{"formula": "single oxygen vacancy flanked by 2 N that substitute for 2 O, near the interface of amorphous SiO₂ on amorphous InGaZnO₄", "case": "3.3 Å into the amorphous InGaZnO4 from interface 1", "xc": "HSE06", "remark": "one site in one model; shallow levels aren't counted; includes a wider rearrangement of the stack; a more oxidized form may be more stable", "stable charge state at the VBM of amorphous InGaZnO₄ [e]": 6, "most stable charge state when E_F lies at the CBM of a-InGaZnO₄ [e]": 0.00}
{"formula": "N on O's site near the interface of amorphous Al2O3 on amorphous InGaZnO4", "case": "0.6 Å into the amorphous InGaZnO4 from interface 2, at a site bonded to 1 Al + 1 Ga + 1 In", "xc": "TASK", "remark": "one site in one model; shallow levels aren't counted; includes a wider rearrangement of the stack; a more oxidized form may be more stable; its depth differs with its charge", "stable charge state at the VBM of amorphous InGaZnO₄ [e]": 5, "most stable charge state when E_F lies at the CBM of a-InGaZnO₄ [e]": -1}
{"formula": "substitutional aluminum (Al_Ga) with additional fluorine near the a-HfO₂/a-InGaZnO₄ heterointerface", "case": "2.9 Å into the amorphous InGaZnO4 from interface 1", "xc": "HISS", "remark": "one site in one model; shallow levels aren't counted; its depth differs with its charge", "stable charge state at the VBM of amorphous InGaZnO₄ [e]": 1, "most stable charge state when E_F lies at the CBM of a-InGaZnO₄ [e]": -1}